Simulation summary

## orthorhombic HfO₂ (Pca2₁, #29), (N_O–Si_Hf) defect complex, charge +1, at a 3-fold site of O, C1 symmetry, local vibrational mode: the 3rd highest of 3
r²SCAN results
remark: its lab check passed, but had no case like this; may lie within the host's longitudinal optical band
harmonic vibrational frequency: 829 cm^-1
wavenumber ν̃ in the harmonic approximation (Si-30 replacing Si-28 on the defect's Si site): 825 cm^-1
harmonic wavenumber after ¹⁴N → ¹⁵N isotopic substitution at the defect N atom: 823 cm^-1
harmonic vibrational frequency with ¹⁸O substituted for ¹⁶O at an O site 1.67 Å from the defect Si atom: 809 cm^-1

## α-cristobalite SiO₂(101) slab bearing 4.9 single silanols (≡Si-OH) per square nanometer of surface, band of the bend of OH bonded to Si (mixed with the motion of the slab's own bonds; the lower in wavenumber of 2 such; one mode per cell) at the reacting site after the step O-HfCl3* + N2H4 → O-HfCl2(NHNH2)* + HCl (earlier: HfCl4 binds at O-H and loses Cl as HCl), simulation cell of 1.6 nm²
r²SCAN+rVV10 results
remark: such values missed their lab check in r2SCAN+rVV10; the product may have lower forms; less sure, as it couples to atoms that were held
harmonic frequency: 863 cm^-1

## β-Si₃N₄(0001) surface terminated with 6.0 NH₂ and 6.0 NH per nm², loss peak (mostly the free N-H stretch of hydrogen-bonded NH2 bonded to Hf and Si) in the infrared difference spectrum (after less before, reacting groups only, field normal to the surface, 20 cm-1 line width) of the step N-HfCl2(NH2)* + NH3 → N-HfCl(NH2)2* + HCl (earlier: HfCl4 binds at N-H and loses Cl as HCl, then NH3 replaces the grafted group's Cl with NH2, releasing HCl), simulation cell of 1.5 nm²
r²SCAN+rVV10 results
remark: such values missed their lab check in r2SCAN+rVV10; the product may have lower forms
harmonic frequency: 3445 cm^-1

## (2×1) phase of H-covered Si(001), band of the bend of SiH bonded to two Si and Sn (mixed with the bend of SiH bonded to three Si; the higher in wavenumber of 2 such; one mode per cell) at the reacting site before the step H* + H* → H2(g) (at neighbouring atoms of two dimers in one row (Si-H and Sn-H)), simulation cell of 2.4 nm²
rev-vdW-DF2 results
harmonic frequency: 598 cm^-1

## clean (0001) face of α-phase Al₂O₃, band of the Al-O stretch of O bonded to three Al and Hf (mixed with the motion of the slab's own bonds; antisymmetric Al-O stretch of O bonded to two Al and Hf; one mode per cell) at the reacting site before the step HfCl3* → HfCl2* + Cl* (earlier: HfCl4 dissociates at its bond to Cl), simulation cell of 1.4 nm²
r²SCAN+rVV10 results
remark: such values missed their lab check in r2SCAN+rVV10; other bonds also changed, which the equation doesn't show; less sure, as it couples to atoms that were held
harmonic frequency: 696 cm^-1

## 4H-SiC (P6₃mc, #186), vanadium incorporated on the Si sublattice next to interstitial C, 4H polytype, charge +2, Cs symmetry, local vibrational mode: the 2nd highest of 3 found about its light atoms, mostly of atoms other than the defect's C, in a phonon gap
PBEsol at r²SCAN's lattice results
remark: its lab check passed, but had no case like this; further local modes may be missing
harmonic vibrational frequency: 707 cm^-1

## hexagonal La₂O₃, (Al_La–Hf_La) defect complex, charge -1, C1 symmetry, further mode above the host's phonon bands: the only one, largest on an O with 1 Hf, 3 La and 2 O as neighbours
r²SCAN results
harmonic vibrational frequency: 623 cm^-1

## pristine Ru(0001), band of the C-H stretch of CH3 bonded to N (the higher in wavenumber of 2 such; 2 modes per cell) at the reacting site before the step NMe2* → MeN=CH2* + H* (earlier: NMe2 is adsorbed alone), simulation cell of 1.0 nm²
GGA-PBEsol results
remark: such values missed their lab check in r2SCAN+rVV10
ω_harm (intensity-weighted mean): 2912 cm^-1

## amorphous InGaZnO₄ with 6.9 OH/nm², band of the In-O stretch of O bonded to Al, Ga and In (mixed with the bend of OH bonded to Al and In; one mode per cell) at the reacting site before the step O-H* + O-AlMe2* → (O)2AlMe* + CH4 (earlier: AlMe3 monomer binds at O-H and loses Me as CH4), simulation cell of 1.2 nm²
GGA-PBEsol results
remark: such values missed their lab check in r2SCAN+rVV10; one small patch, and a learned potential made the glass; less sure, as it couples to atoms that were held
harmonic frequency: 373 cm^-1

## HfZrO₄ (Pc, #7), (W_Hf–Hᵢ) defect complex, polar orthorhombic phase, Hf and Zr in alternate (001) planes, charge -2, C1 symmetry, local vibrational mode: the 3rd highest of 3
r²SCAN results
remark: may lie within the host's longitudinal optical band
harmonic vibrational frequency: 801 cm^-1
harmonic vibrational wavenumber after ¹⁶O → ¹⁸O isotopic substitution of one O atom near the defect: 797 cm^-1

## pristine W(110), band of the in-plane vibration of H bonded to three W (mixed with the up-and-down vibration of H bonded to three W; the higher in wavenumber of 2 such; one mode per cell) at the reacting site after the step aniline → NHPh* + H* (aniline dissociates at a bond to H), simulation cell of 1.1 nm²
r²SCAN+rVV10 results
remark: such values missed their lab check in r2SCAN+rVV10; the product may have lower forms
harmonic frequency: 876 cm^-1
vibrational wavenumber in the harmonic approximation with hydrogen exchanged for deuterium: 620 cm^-1

## 2H-WS₂, (Cl_S–Hᵢ) defect complex, 2H polytype, at the measured lattice, charge -1, Cs symmetry, local vibrational mode: the 3rd highest of 5
r²SCAN results
harmonic vibrational frequency: 865 cm^-1
harmonic wavenumber with deuterium substituted for the hydrogen atom of the defect: 619 cm^-1

## wurtzite AlN (P6₃mc, #186), (B_Al–Si_Al) defect complex, charge -1, C1 symmetry, local vibrational mode: the 4th highest of 4, in a phonon gap
r²SCAN results
remark: its lab check passed, but had no case like this
harmonic vibrational frequency: 593 cm^-1
harmonic wavenumber ν̃ after ¹¹B → ¹⁰B isotope substitution of the defect boron atom: 598 cm^-1

## zinc-blende SiGe (F4̄3m, #216), (C_Si–Hᵢ) defect complex, an ordered alloy, charge 0, C3v symmetry, local vibrational mode: the highest of 4, mainly a stretch of C-H
HSE06 at r²SCAN's lattice results
vibrational wavenumber in the harmonic approximation using a cell with 64 sites and a single k point: 2812 cm^-1

## bare Mo(110), band of the umbrella of CH3 bonded to C (mixed with the antisymmetric deformation of CH3 bonded to C; the lower in wavenumber of 2 such; one mode per cell) at the reacting site before the step Et* → CH2=CH2* + H* (earlier: Et is adsorbed alone), 1.1 nm² cell
GGA-PBEsol results
remark: such values missed their lab check in r2SCAN+rVV10
harmonic frequency: 1359 cm^-1

## bixbyite In2O3 (Ia-3), Al on In's site next to N on O's site, charge 0, C1 symmetry, local vibrational mode: the highest of 3
PBEsol at r²SCAN's lattice results
remark: its lab check passed, but had no case like this; may lie within the host's longitudinal optical band
harmonic vibrational frequency: 614 cm^-1

## wurtzite ZnO (P6₃mc, #186), (N_O–V_O) defect complex, charge +1, Cs symmetry, local vibrational mode: the 2nd highest of 3 found about its light atoms
PBEsol at r²SCAN's lattice results
remark: its lab check passed, but had no case like this; may lie within the host's longitudinal optical band
harmonic vibrational frequency: 597 cm^-1

## ZB GaAs, point defect Liᵢ, charge +1, Td symmetry, local vibrational mode: the only one, 3-fold degenerate
HSE06 at r²SCAN's lattice results
vibrational wavenumber in the harmonic approximation using a cell with 64 sites and a single k point: 361 cm^-1

## sphalerite ZnSe, (V_Se–Hᵢ) defect complex, charge -1, C2v symmetry, local vibrational mode: the 3rd highest of 3, a bend or wag of H across its bonds to Zn and Zn
RPBE at r²SCAN's lattice results
remark: the cell may be too small
vibrational wavenumber in the harmonic approximation using a cell with 64 sites and a single k point: 508 cm^-1